First-principles data

| formula | functional | calculated Eg^dir [eV] | density ρ [g/cm³] | formation energy ΔEcp relative to the most competing phases [meV/atom] |
|---|---|---|---|---|
| double perovskite TaLa2LiO6 | DFT-HSE06 | 5.67 | 7.19 | 9 |